According to PET-OMat-S (machine-learned potential), CoPt2Ni in Pmmm (remark: without LO-TO splitting) has a top optical phonon of 225 cm⁻¹.

According to PBE, the (11-20) facet of AuAsTe2 in P3m1 (4.7 Å film) has a calculated smallest direct gap of 0.223 eV.

At the PBE level, Sn3S4Se2 in P3m1 shows a calculated band gap of 0.83 eV.

At the PBEsol level, V_Ag× (2-fold site) in tetragonal silver monoxide (32-atom cell, Ag-rich) shows a defect formation energy of 1.10 eV.

At the r2SCAN level, CuZn in R-3m shows a density of states within about 0.4 eV of the Fermi level of 0.263 states/eV per atom.

According to PBE, the (11-20) facet of ordered In0.5Al0.5P0.5As0.5 in R3m (4.1 Å film) has an electron affinity of 3.63 eV.

According to PBEsol, the (100) surface of Hg5S4Se in I-4m2 (8.4 Å film) has an electron affinity of 4.83 eV.

According to PET-OMat-S (machine-learned potential), BPC2 in P2221 has a shear modulus (Hill average) of 247.3 GPa and a Young's modulus (Hill average) of 554.4 GPa.

At the r2SCAN+D3(BJ) level, the (010) facet of VNbO4 in P21/c (9.4 Å film) shows a work function of 5.60 eV.

According to PBEsol, the (11-20) facet of θ-tantalum mononitride (7.3 Å film) has a work function of 4.47 eV. Measurements on TaN (phase not stated) find a work function of 4.3 eV (film, approximate, gate metal).

According to rigid-ion Morse (force field), Ti3GeO8 in C2/m has a volume of 10.2 Å³ per atom.

According to PBEsol, In_Al× (site 3 of 3) in InGa2Al3As2P4 in P1 (36-atom cell) has a mean outward shift of the defect site's first shell of neighbours of 0.134 Å and a largest shift of a host atom of 0.141 Å.